Computed values

PBE+D3(BJ) run on HfCl4 in P2/c, under +2.25% shear between [010] and [001] finished: total energy per atom referenced to zero strain = 0.432 meV per atom, τ = 0.258 GPa
GGA-PBEsol run on HfWTi2O8 in Cmmm, -3% [100] uniaxial strain (remark: doubtful) finished: total energy per atom referenced to zero strain = 15.09 meV per atom, uniaxial stress (tension positive) = -14.78 GPa
PET-MAD-S 1.6+D3(BJ) (machine-learned potential) run on In2Ga3N5 in C2, -2% [010] uniaxial strain finished: total energy per atom referenced to zero strain = 2.007 meV per atom, uniaxial stress (tension positive) = -2.423 GPa
PET-OMat-S (machine-learned potential) run on NiCO3 in R-3c, +2% uniaxial strain along [11-20] finished: total energy per atom referenced to zero strain = 2.683 meV per atom, uniaxial stress (tension positive) = 4.429 GPa
MACE-MPA-0 (machine-learned potential) run on tetragonal LaOF in P4/nmm, -3.6% uniaxial strain along [110], other dimensions held finished: total energy per atom referenced to zero strain = 13.41 meV per atom, uniaxial stress (tension positive) = -7.449 GPa
GGA-PBEsol run on TiO2 in P3221, -0.8% (0001) biaxial strain finished: total energy per atom referenced to zero strain = 0.630 meV per atom, ⟨σ∥⟩ (tension positive) = -0.535 GPa
GGA-PBEsol run on Sc2Ni2SnS in R3m, -1% (0001) biaxial strain finished: total energy per atom referenced to zero strain = 2.345 meV per atom, ⟨σ∥⟩ (tension positive) = -2.099 GPa
MACE-MPA-0 (machine-learned potential) run on TiVFe2 in P4/mmm, +2% biaxial strain in the (001) plane finished: total energy per atom referenced to zero strain = 7.860 meV per atom, ⟨σ∥⟩ (tension positive) = 5.095 GPa
SevenNet-0 (machine-learned potential) run on Co2GeSi in P21, -1% (001) biaxial strain finished: total energy per atom referenced to zero strain = 1.858 meV per atom, ⟨σ∥⟩ (tension positive) = -2.572 GPa
GGA-PBEsol run on Na4LiF5 in R-3m, +0.5% uniaxial strain along [0001] finished: total energy per atom referenced to zero strain = 0.062 meV per atom, uniaxial stress (tension positive) = 0.402 GPa
MACE-MPA-0 (machine-learned potential) run on FeNiB2 in Amm2, -1% (001) biaxial strain finished: total energy per atom referenced to zero strain = 1.919 meV per atom, ⟨σ∥⟩ (tension positive) = -4.003 GPa
GFN1-xTB (tight binding) run on Ga6N5P in Cm, +4.5% uniaxial strain along [010] finished: total energy per atom referenced to zero strain = 11.19 meV per atom, uniaxial stress (tension positive) = 5.415 GPa